Computed values

CdMgZn3STe4 in No. 8 / LDA (remark: doubtful: it includes the strain energy of another functional's geometry) / ΔE_mix vs. Imm2 CdZn4STe4 and Imm2 CdMg4STe4: 13.43 meV per atom